P + Cs system (two neutral atoms in free space), lowest electronic state found by scalar-relativistic r2SCAN => energy of the second-lowest electron configuration found relative to the lowest at r = 2.2 Å 0.64 eV, energy of the second-lowest electron configuration found relative to the lowest at r = 2.4 Å 0.22 eV, energy of the second-lowest electron configuration found relative to the lowest at r = 2.6 Å 0.60 eV
Cl adsorbed on Ni/Si-terminated NiSi(010), axes b < a < c, 1.7 Cl atoms/nm², most stable site by BEEF-vdW on rescaled rev-vdW-DF2 geometries (remark: the same calculation in rev-vdW-DF2 missed its lab check on pure metals) => adsorption energy (Cl taken from gaseous HCl minus ½ H2, negative if exothermic) -1.25 eV
rutile cell of 16 TiO₂ formula units with 2 Ti replaced with Al and 1 O atom removed, lowest arrangement found, (101) film clamped to the lattice of SnO2, space group P1 by HSE06 on r2SCAN+rVV10 geometries (remark: not checked against measurements; the rutile cell can't hold a distortion that may lower it; for one orientation of the dopants) => calculated Eg 3.7 eV
RuAl (space group Pm-3m), Al migration by the vacancy mechanism, self-diffusion by RPBE on r2SCAN geometries (remark: not checked against measurements; a structure wasn't relaxed in its final electronic state; activation energies built on it missed their lab check) => Em (3D) 2.89 eV
As replacing Si at the Σ11 (113)[11̄0] STGB in fluorite-structure NiSi₂, one solute atom per 0.72 nm² by r2SCAN (remark: not checked against measurements) => free-surface minus interface segregation energy per solute atom (Rice-Wang, negative = embrittling), with the most stable site on either fracture surface -0.99 eV, segregation-induced change in ideal work of fracture per unit area, solute at its most stable site on either fracture surface -0.22 J/m2, segregation energy at the free surface for the solute in its preferred site on either fracture surface, zero at a substitutional site in bulk NiSi₂ (negative = segregates) -1.57 eV
Fe substitutional at the Hf site of freestanding single-layer 1T-HfS₂ by r2SCAN+rVV10 (remark: a lower bound, as the guest's own compounds aren't counted; not checked against measurements) => E^f(q = 0) at the Hf-rich limit, Fe chemical potential set by bulk bcc Fe 5.29 eV, E^f(q = 0) at the S-rich limit, Fe chemical potential set by bulk bcc Fe 0.08 eV
seventh intermediate in the aqueous cleavage of the Si-N bond of Si(NHSiH3)2F-NHSiH3 (a cluster model of silicon nitride) by water (helped by H2SO4), 3 further explicit waters, etchant at 1 mol/L, its parts already together, associative path; at this point: adduct by ωB97M-V/SMD//B3LYP-D4 => Wiberg index of the scissile Si–N bond to the leaving group 0.44, partial charge on the central Si from IAO population analysis 1.80 e, IAO charge on the leaving N -0.94 e, new-bond Si–O Wiberg index 0.73
Ga/1T-HfS₂ monolayer with one upper-face S monovacancy (one Ga atom, no substrate) by rev-vdW-DF2 on r2SCAN+rVV10 geometries (remark: not checked against measurements) => crossing barrier from the upper face to the lower face, with the landed adatom as initial state 2.68 eV, crossing barrier from the lower face to the upper face, with the landed adatom as initial state 2.44 eV
La₂O₃(0001) (hexagonal phase, clean surface), surface O atom (bonded to 5 La; 2.0 Å below the adsorbate-free surface's top heavy atom) beside the adsorbed product of the step HfCl4 → HfCl3* + Cl*, coverage 0.83 per nm² by r2SCAN on r2SCAN+rVV10 geometries (remark: the product may have lower forms; a little less sure, as it converged slowly) => O Bader charge (core-hole state, incl. hole charge) -0.85 e
amorphous indium zinc oxide with an atomic In:Zn ratio of 1:1, O atom (neighbours Zn at 1.92 Å (which has 4 O), In at 2.18 Å (6 O), In at 2.23 Å (5 O), In at 2.38 Å (3 O); 3.76 Å from the defect) at an O vacancy (charge 0; the missing O was bonded to 2 In and 1 Zn; nearest metals In at 1.7 Å, Zn at 2.0 Å, In at 2.2 Å, In at 3.1 Å and Zn at 3.8 Å) by r2SCAN ΔSCF (remark: not checked against measurements; a learned potential made the glass) => O 1s chemical shift in binding energy, referenced to the average of all O sites in the defect-free film 0.06 eV
dissociative (e,2e) ionization of gas-phase AlCl₃(PH₃) to PH₃⁺ and neutral AlCl₃ by B2GP-PLYP-D3(BJ)//ωB97X-D3(BJ) (remark: not checked against measurements) => thermochemical onset at 0 K 10.53 eV
second transition state in the aqueous cleavage of the Si-O bond of Si(OCH2CH3)3-OCH2CH3 by water, 3 further explicit waters, in pure water, associative path; at this point: 2 H transfers by B3LYP-D4/C-PCM => r(Si–O_leaving) 1.800 angstrom, imaginary-mode frequency νi (magnitude) 708 cm⁻¹
alpha-quartz O₂Si (space group P3₂21), Re(Si), in its lowest form at each charge by r2SCAN (remark: the supercell may bias an open shell's anisotropy; not checked against measurements) => minimum eigenvalue of the elastic dipole tensor P(q = +1), electron chemical potential at the VBM (positive for a defect that expands the host) -0.9 eV, intermediate principal value of the force dipole tensor (elastic dipole, positive for dilation of the crystal) in the +1 charge state, EF at the valence band top 1.9 eV, largest eigenvalue of the defect force-dipole tensor at charge +1, with the Fermi level at the valence band edge (positive when the defect expands the lattice) 3.7 eV
amorphous InGaZnO₄ (a-InGaZnO₄), O atom (bonded to 2 Ga and 1 Zn at 1.82 to 1.91 Å), defect-free, quenched sample 8 by LAK on r2SCAN geometries (remark: such values missed their lab check; a learned potential made the glass) => ¹⁷O quadrupole coupling C_Q (eQV_zz/h) 4.91 MHz
the gas-phase ion-pair formation e⁻ + MnI(CO)5 → MnI(CO)4⁻ + CO⁺ + e⁻ by PBE0-D3(BJ)//ωB97X-D3(BJ) (remark: not checked against measurements) => thermochemical onset at 0 K 12.76 eV
LaAlO₃ perovskite, (111) film at -2% biaxial strain, space group C2/m, pseudocubic axes a ≤ b ≤ c by LDA (remark: the same calculation in PBEsol on the r2SCAN+rVV10 structure missed its lab check) => high-frequency dielectric constant along a 4.73, ε∞ along b 4.78, optical permittivity ε∞ along c 4.78
(111) surface of cubic bixbyite Y₂O₃, initially clean, following adsorption of 4.6 HCl nm⁻², reaction HCl(g) → HCl(surface, split or whole), 1.94 nm² cell by r2SCAN+rVV10 (remark: not checked against measurements; a rebuilt layer, which a real surface needn't reach) => mean energy change of the reaction on going from zero to this coverage -2.61 eV, ΔEr averaged over the coverage interval starting at 3.1 nm⁻² and ending at this coverage -2.03 eV
polar orthorhombic (Pca21) HfO2 with Mg on 3.12% of the cation sites and compensating vacancies on 1.56% of the O sites, (111) film at +2% biaxial strain, one quasi-random Hf31MgO63 cell by r2SCAN+rVV10 => effective coordination number of Mg 5.4, mean bond distance of Mg to its bonded neighbours 2.121 angstrom, effective coordination number of Hf 6.6, mean bond distance of Hf to its bonded neighbours 2.137 angstrom, effective coordination number of O 3.4, mean bond distance of O to its bonded neighbours 2.137 angstrom
wz-ZnO with a cation-site Mg concentration of 16.7%, (0001) film at +3% biaxial strain, one quasi-random Zn40Mg8O48 cell, uniform polarization reversal through the layered hexagonal structure by r2SCAN => half of the polarisation reversal 2P_s along the c-axis 70.4 μC cm⁻²
bare Mo(110) slab, reaction MoCl5 → MoCl4* + Cl* at a full inhibitor layer of butyl(dimethylamino)dimethylsilane (bound by SiMe2(nBu)(NMe2) → SiC8H20N* + ½ H2; 2.0 per nm²), 1.54 nm² cell, gas at 10 Pa by transition-state theory on optB88-vdW//r2SCAN+rVV10 (remark: not checked against measurements; an upper limit; other bonds change too; the adsorbed precursor is ionized, so this holds only at about one per cell; the inhibitors move aside, over an unknown barrier; with estimated vibrations) => log10 of the net rate per site in s⁻¹ at 250 °C, ignoring competing reactions 4.1, log10 of the net rate per site in s⁻¹ at 400 °C, ignoring competing reactions 4.1, log10 of the net rate per site in s⁻¹ at 550 °C, ignoring competing reactions 4.0
ScF₃(100) surface at a six-coordinate site, reaction Sc(acac)* + F* + Sn(acac)2(g) → Sc(acac)2* + SnF(acac)(g) at a top Sc atom (originally bonded to 6 F), 1.62 nm² cell by RPBE//r2SCAN+rVV10 (remark: not checked against measurements; a state may be metastable; crowded by its periodic images) => reaction energy of ligand uptake 0.70 eV
gaseous Si(NC4H8)(OMe)3, NC4H8: pyrrolidino by PBE0-D3(BJ) => distance from the central Si to the ligand N atom 1.694 angstrom, shortest Si-O distance, centre to ligand 1.627 angstrom, maximum Si-O distance between the central atom and its ligands 1.637 angstrom, IAO atomic charge at the Si centre 1.74 e, QTAIM charge on the central Si 3.24 e
dissociative attachment process e + ClCN → Cl + CN⁻ in the gas phase, parent molecule: cyanogen chloride by PBE0-D3(BJ)//ωB97X-D3(BJ) (remark: not checked against measurements) => thermochemical onset at 0 K 0.70 eV
gas-phase dissociation Ni(dmamp) → Ni + dmamp, dmamp: 1-dimethylamino-2-methyl-2-propoxo by r2SCAN-D4//ωB97X-D3(BJ) (remark: not checked against measurements; the double hybrid and the other functionals disagree; an electronic state is unsure) => bond dissociation energy at 0 K 3.54 eV
an isolated pair of neutral Cu and Cd atoms, lowest electronic state found, spin-unrestricted by scalar-relativistic r2SCAN => expectation value of the total spin-squared operator S² at r = 0.7 Å 0.76, expectation value of the total spin-squared operator S² at r = 0.8 Å 3.76, expectation value of the total spin-squared operator S² at r = 0.9 Å 3.76, expectation value of the total spin-squared operator S² at r = 1 Å 3.76, expectation value of the total spin-squared operator S² at r = 1.1 Å 0.76, expectation value of the total spin-squared operator S² at r = 1.2 Å 0.77
(001)-oriented SrNbO₃/P4mm-PbZr₀.₅Ti₀.₅O₃/SrNbO₃ heterostructure with SrO-terminated electrodes under short-circuit boundary conditions, 17 cation planes thick, ending in (Zr,Ti)O2, ordered alloy, cubic perovskite SrNbO3 strained to fit the film, abrupt single-domain model by r2SCAN+rVV10 (remark: the same calculation in HSE06 missed its lab check; sensitive to the k-mesh; carriers spilled into the film in r2SCAN+rVV10, so barriers and fields reflect a pinned band edge, not the interface) => φBn at the interface where P points from the electrode into the film 0.42 eV, electron barrier height for polarization directed toward the interface -0.45 eV, EF − EV at the interface that the polarisation points away from 2.39 eV, hole Schottky barrier height with polarization pointing toward the interface 3.26 eV
gas-phase dissociation InH3(SMe2)⁺ (in loosely held pieces) → InH3⁺ (as loosely held pieces) + Me2S by ωB97M-V//ωB97X-D3(BJ) (remark: not checked against measurements; DFT may falsely share the charge between the ion's pieces) => dissociation energy (T = 0 K) 2.03 eV
cleavage of the Si–Si bond in the Si cluster model SiH₂(OH)-SiH₂OH by aqueous OH⁻, 3 further explicit waters, etchant at 1 mol/L, an alternative to the lowest path found, associative path by ωB97M-V/C-PCM//B3LYP-D4 (remark: this method missed its lab check) => ΔG‡ at 25 °C (maximum rise in G from the reactants or any prior minimum) 49.0 kJ/mol
La_Hf–V_O complex at the 180° (010) domain wall in orthorhombic Pca2_1 HfO₂, with the tetragonal pattern kept and the polar layers in register, charge +1, defect at (0, 0, 0) and (0.25, -0.25, -0.25) of the non-polar parent's cell, 3-fold O site, one defect per 53 Å² of wall by r2SCAN on r2SCAN+rVV10 geometries (remark: not checked against measurements; the defect's form is only metastable; uncorrected for its images' field, which can attract the wall; the defect changes its form as the wall passes) => magnitude of the defect energy difference between the two domains 0.457 eV
amorphous 1:2:1 indium-gallium-zinc oxide, H atom (neighbours Zn at 1.70 Å (which has 4 O); nearest O at 2.33 and 2.47 Å) with the most spin in its sphere at interstitial H (charge 0; as H on metal; nearest metals Zn at 1.7 Å, Ga at 2.5 Å, Ga at 2.8 Å, Ga at 2.9 Å and In at 2.9 Å) by HSE06 on r2SCAN geometries (remark: a learned potential made the glass; this form is never the stable one in HSE06) => Ns↑ − Ns↓ in the atom's PAW sphere 0.285 electrons
bare Ge(100), with buckled dimers (p(2×2)), surface Ge atom (bonded to 3 Ge, and to Si of the adsorbate; 0.5 Å below the adsorbate-free surface's top heavy atom) beside reacted SiCl4 (split into Cl3Si (on Ge) and Cl (on Ge)), coverage 0.78 per nm² by r2SCAN+rVV10 (remark: other products may be lower) => length of the shortest germanium–germanium bond 2.45 angstrom, length of the longest germanium–germanium bond 2.51 angstrom, length of the Ge-Si bond to the adsorbed species 2.35 angstrom
MoP (space group P6̄m2), r2SCAN structure by r2SCAN + SOC => areal ballistic conductance for transport normal to the (0001) plane 0.738 ×10¹⁵ S/m², areal ballistic conductance for transport normal to the (101̄0) plane 0.594 ×10¹⁵ S/m², areal ballistic conductance for transport normal to the (112̄0) plane 0.601 ×10¹⁵ S/m², areal ballistic conductance for transport normal to the (101̄1) plane 0.684 ×10¹⁵ S/m²